1. InGaZnO₄ (amorphous, quench rate = 3 K/ps), O atom (bonded to 2 Ga and 1 Zn at 1.81 to 1.92 Å), pristine, quenched model 4: LAK on r2SCAN geometries (remark: such values missed their lab check; a learned potential made the glass) NQCC C_Q for ¹⁷O 5.43 MHz